Simulation summary

1. hydroxylated monoclinic ZrO$_2$(-111) surface (4.5 bridging OH/nm²), Zr atom (in C6H18N3O3Zr; bonded to 3 N, and to 2 O of the surface) of the adsorbed product of the step O-Zr(NMe2)3* + O3 → O-Zr(NMe2)2(NMeCH2-OOOH)* (earlier: Zr(NMe2)4 binds at O-H and loses NMe2 as HNMe2), adsorbate coverage of 0.75 per nm²: PBEsol ΔSCF on r2SCAN+rVV10 geometries (remark: its lab check passed, but had no case like this; its calibration, in a metal, may not carry over; the product may have lower forms; less sure for a transition metal in a compound) Zr 3d5/2 binding energy (referenced to the vacuum level of the adsorbate-free surface, calibrated to one measured line) 185.12 eV